At the harmonic transition-state theory on optB88-vdW//rev-vdW-DF2 level, the surface reaction CHCHCHC_ads → CCHCHC_ads + H_ads on single-crystal Ru(0001) (remark: the same calculation in rev-vdW-DF2 missed its lab check on barriers) shows a log10 of the forward rate constant in s⁻¹ (200 °C) of 10.5, a log10 of the forward rate constant in s⁻¹ (300 °C) of 11.0, a log10 of the forward rate constant in s⁻¹ (400 °C) of 11.3 and a log10 of the backward rate constant in s⁻¹ (300 °C, per site at unit coverages) of 8.3. At the harmonic transition-state theory on RPBE//rev-vdW-DF2 level, the reaction Mo(CH2CHCH2)* + O* → Mo(CH2CCH2)* + OH* on Mo(111) shows a log10 of the forward rate constant in s⁻¹ (200 °C, per site at unit coverages) of 2.0, a log10 of the forward rate constant in s⁻¹ (300 °C, per site at unit coverages) of 3.8, a log10 of the forward rate constant in s⁻¹ (400 °C, per site at unit coverages) of 5.2 and a log10 of the backward rate constant in s⁻¹ (300 °C, per site at unit coverages) of 8.4. According to harmonic transition-state theory on rev-vdW-DF2, the reaction Rh(CH2CHCHCH2)* + O* → Rh(CH2CHCCH2)* + OH* on the Rh(111) surface (remark: this method missed its lab check on barriers) has a log10 of the forward rate constant in s⁻¹ (200 °C, per site at unit coverages) of 0.5, a log10 of the forward rate constant in s⁻¹ (300 °C, per site at unit coverages) of 2.7, a log10 of the forward rate constant in s⁻¹ (400 °C, per site at unit coverages) of 4.2 and a log10 of the backward rate constant in s⁻¹ (300 °C, per site at unit coverages) of 3.5.